First-principles data

[r2SCAN-L] hexagonal Ta1 Ti5 (P-62m), (10-10) surface plane, 17.4 Å film (remark: doubtful: it includes the strain energy of another functional's geometry): γ_surf = 1.89 J m⁻²